Calculated properties

Task: estimate the TM result for a neutral Cuᵢ center in Cd₂HgSe₃ in Cm (30-site supercell, all Δμ = 0 relative to the elemental phases) (remark: doubtful: it includes the strain energy of another functional's geometry).
Answer: defect formation energy 1.4 eV

Q: What does HSE06 give for a neutral I_Ca center (next to 2 Bi, 2 I and 2 Te) in Ca₄BiTe₂I in I4/mmm (simulation box of 32 atoms)?
A: The computed largest gap near E_F is 1.491 eV, the computed gap between the highest occupied and lowest unoccupied levels is 0.000 eV, the total spin moment m_s of the cell is 1 Bohr magnetons and the largest local spin magnetic moment μ_spin is 0.254 Bohr magnetons.

Task: estimate the HSE06 result for Ni₂CuAl₂(112̄0) in R3m (5.3 Å thick).
Answer: density of electronic states g(E) within roughly 0.2 eV on either side of the Fermi level 0.336 states/eV per atom

Q: What does PBEsol give for Cd substituting for Al (next to 6 Al, 2 Nb and 4 Ti) in Ti4NbAl5 in Cm (1 in 15)?
A: The ΔE_sub is 0.8 eV.

Task: estimate the HSE06+D3 result for a sheet of CdSbO2F in P21/m (2 layers).
Answer: computed electronic band gap 3.1 eV

Task: estimate the SOGGA result for a Fe_Pt center (site 2 of 2) in a sheet of HfPt₃Se₈ (1 in every 9 substituted) (remark: doubtful: the moment doesn't fit the electron count, so bands are partly filled on this k-mesh).
Answer: total spin moment m_s of the cell 1.695 Bohr magnetons and largest local spin magnetic moment μ_spin 1.407 Bohr magnetons

Q: What does PBEsol give for AgCu(100) in P4/nmm (7.1 Å thick)?
A: The electron work function is 4.3 eV.

Task: estimate the rev-vdW-DF2 result for InAlSeS in Pnma.
Answer: computed electronic band gap 0.6 eV

Task: estimate the r2SCAN result for a neutral V_As center in In₃AlP₂As₂ in C2 (simulation box of 32 atoms).
Answer: average nearest-neighbor outward relaxation at the defect site -0.167 Å and largest displacement of a host atom 0.717 Å

Task: estimate the AM05 result for a Pb_Si center in MgSiO₃ post-perovskite (1 in every 6 substituted) (remark: doubtful: it includes the strain energy of another functional's geometry).
Answer: ΔE_sub 7.9 eV

Q: What does r2SCAN give for a P_S center (site 3 of 5) in Mg₃Cd₃S₅Te in Cm (1 in every 15 substituted)?
A: The lattice parameter a is 15.58 Å, the b is 4.096 Å, the lattice constant c is 9.965 Å, the average nearest-neighbor distance at the 4-coordinate dopant site is 2.510 Å and the lattice volume change on a per-atom basis is 0.117 %.

Task: estimate the r2SCAN+SOC result for Si substituting for Ge in CuGeAsS in R3m (1 in 13).
Answer: ΔE_sub -0.4 eV

Q: What does PBEsol give for NbW₂Mo(110) in Fm3̄m (6.7 Å thick)?
A: The surface energy per unit area is 3.4 J/m².

Q: What does r2SCAN give for the (100) surface of Sc2Ru3Al in Cmmm (8.7 Å film)?
A: The surface energy per unit area is 2.1 J/m².

Task: estimate the PBEsol result for TiMoCN in P-3m1.
Answer: density of electronic states g(E) within roughly 0.4 eV on either side of the Fermi level 0.482 states/eV per atom

Q: What does HSE06 give for Cs₂Se(010) in Fdd2 (14.4 Å thick)?
A: The computed electronic band gap is 2.3 eV.